First-principles data

tetragonal MoO4Y [#141] by hybrid DFT (HSE06) (remark: doubtful) → theoretical band gap E_g 1.35 eV
monoclinic ordered Sn0.1875Si0.8125 [#8], neutral V_Si center (site 13 of 13), 48-atom supercell by DFT (PBEsol) → theoretical HOMO-LUMO energy gap ΔE_HL 0.000 eV
FeCr2Se4 [C2/m], (010) surface, 7.2 Å film by hybrid DFT (HSE06) (remark: doubtful) → EA 5.14 eV
tetragonal Na4O5U [#87], neutral V_Na center, 40-atom host supercell, chemical potentials taken from the elemental phases by DFT (PBEsol) → E_f 3.77 eV